Computed values

crystal  symmetry  case  method  remark  Griffith mode-I fracture toughness (lowest over the crack front's directions) [MPa m^0.5]  Griffith mode-I fracture toughness (highest over the crack front's directions) [MPa m^0.5]
HfN  Fm-3m  brittle cleavage parallel to the (111) crystallographic plane  DFT-r2SCAN  this method missed its lab check; r2SCAN probably overstates the clean faces' magnetism; leaves out plastic flow and lattice trapping  1.50  1.51